First-principles data

With B3LYP-D4/C-PCM with 12 explicit outer waters, we obtain for [Sr(H2PO4)(H2O)7]⁺(aq) (square antiprismatic, singlet, ligand bound by 1 phosphoryl O, protonated at phosphoryl O ×2; ligand, in any protonation state: phosphate) a Sr–O(ligand phosphoryl) bond distance (mean) of 2.593 Å, a d_avg(Sr–OH₂) of 2.672 Å, a number of H-bonds donated by the solute to the outer waters of 13 and a number of hydrogen bonds accepted from outer-sphere water molecules of 4.